Simulation summary

At the RPBE on r2SCAN geometries level, dissolved Sn in Nb2N (space group P-31m, no. 162) (rich limits from the elemental reference phases or the onset of spontaneous vacancy formation, neglecting secondary compound phases) (remark: the same calculation in r2SCAN missed its lab check; this route is in doubt) shows an equilibrium activation energy of diffusion by Nb vacancies, from its most stable site (Nb-rich) of 5.38 eV and an equilibrium activation energy of diffusion by Nb vacancies, from its most stable site (N-rich) of 4.16 eV. At the optB86b-vdW on r2SCAN geometries level, dissolved Os in NbN (space group P-6m2, no. 187) (rich limits from the elemental reference phases or the onset of spontaneous vacancy formation, neglecting secondary compound phases) (remark: the same calculation in r2SCAN missed its lab check) shows an equilibrium activation energy of diffusion by Nb vacancies, from its most stable site (Nb-rich) of 5.96 eV and an equilibrium activation energy of diffusion by Nb vacancies, from its most stable site (N-rich) of 3.29 eV.